DFT results

Q: What does DFT-r2SCAN give for CaPd5As2 (Immm)?
A: The λe-ph is 0.90, the share of the total EPC constant due to the three lowest-frequency phonon branches is 31 %, the superconducting critical temperature Tc is 5.6 K, the superconducting critical temperature Tc (anisotropic calculation) is 6.4 K, the McMillan Tc is 5.9 K and the superconducting transition temperature from the Allen–Dynes formula is 6.2 K.